| compound | method | work of separation [J/m²] | shortest distance across [Å] | interface dipole [eV] |
|---|---|---|---|---|
| CaF2 (111) on a BaO (100) substrate | r²SCAN+rVV10 | 0.302 | 2.89 | 0.115 |